Simulation summary

B on Mg's site in MgO (Fm-3m) (charge 0, spin 1/2, about C3v symmetry) was studied in PBEsol on HSE06 geometries, where its net spin magnetization summed over all B sites equals 0.55 electrons, its net spin magnetization summed over all Mg sites equals 0.13 electrons and its net spin magnetization summed over all O sites equals 0.32 electrons. substitutional Hf on one Al site 4.7 Å below the Al-terminated θ-CuAl2(001) surface was studied in rev-vdW-DF2, where its height of the hafnium atom over the uppermost atoms of the pristine surface equals -4.69 Å, its Δr(Hf) relative to the lattice site equals 0.36 Å, its minimum Hf–Cu interatomic distance equals 2.73 Å, its minimum Hf–Al interatomic distance equals 2.83 Å, its Bader charge of the hafnium atom equals 1.01 e and its largest atomic displacement in the host lattice equals 0.47 Å.